Calculated properties

[HSE06-D3(BJ)//r2SCAN+rVV10] Al-adatom (2 × 2) structure of the clean AlN(0001) surface, neutral P atom on N's site, slab area 1.00 nm² per cell (remark: r2SCAN+rVV10 missed its lab check; includes a rearrangement of the surface): segregation energy from the sixth atomic layer to the fourth atomic layer (negative if favourable) = -0.62 eV
[HSE06-D3(BJ)//r2SCAN+rVV10] clean (2×2)-reconstructed InN(0001) with indium adatoms, neutral P atom on N's site, periodic surface cell, 1.30 nm² (remark: r2SCAN+rVV10 missed its lab check; includes a rearrangement of the surface): fourth-layer segregation energy, referenced to the sixth layer, negative if favourable = -0.17 eV